Computed values

formula & space group & system & theory & typical spacing from one ruthenium atom to the closest other ruthenium atom [Å] & typical distance d(Ru–Rh) to the closest Rh atom [Å] & typical spacing from one rhodium atom to the closest other rhodium atom [Å] \\
\hline
Rh & Fm-3m & randomly placed Ru atoms on Rh sites, 12.0 per 100 lattice sites & DFT-PBEsol & 2.64 & 2.64 & 2.65 \\